DFT results

tungsten carbide (WC) [P-6m2], rhodium impurity atoms dissolved, chemical-potential range limited by precipitation of the pure elements or by vacancies forming spontaneously, without other compounds as competing phases | optB86b-vdW on r2SCAN geometries (remark: the same calculation in r2SCAN missed its lab check) | W-rich equilibrium activation enthalpy of diffusion via V_W, with its most stable site as the zero of energy: 9.87 eV | C-rich equilibrium activation enthalpy of diffusion via V_W, with its most stable site as the zero of energy: 9.38 eV
WSi2 [I4/mmm], dissolved Rh, rich limits set by the pure elements or spontaneous vacancies, ignoring other compounds | PBEsol on r2SCAN geometries (remark: the same calculation in r2SCAN missed its lab check; may not be converged with the cell's size; this route is in doubt) | W-rich equilibrium activation enthalpy of diffusion via V_W, with its most stable site as the zero of energy: 9.59 eV | W-rich equilibrium activation enthalpy of diffusion via V_Si, with its most stable site as the zero of energy: 2.91 eV | Si-rich equilibrium activation enthalpy of diffusion via V_W, with its most stable site as the zero of energy: 8.25 eV | Si-rich equilibrium activation enthalpy of diffusion via V_Si, with its most stable site as the zero of energy: 5.59 eV
W2C [P-31m], dissolved Hf, rich limits set by the pure elements or spontaneous vacancies, ignoring other compounds | RPBE on r2SCAN geometries (remark: the same calculation in r2SCAN missed its lab check) | W-rich equilibrium activation enthalpy of diffusion via V_W, with its most stable site as the zero of energy: 4.32 eV | C-rich equilibrium activation enthalpy of diffusion via V_W, with its most stable site as the zero of energy: 4.27 eV